Simulation summary

Y₃Mg₃Ir₂Cu (space group P6̄2m, No. 189)
functional: r2SCAN
small-sphere absorption in water over the 400–700 nm range: 16 μm²/μm³
small-sphere absorption in water over the 700–1350 nm range: 4.9 μm²/μm³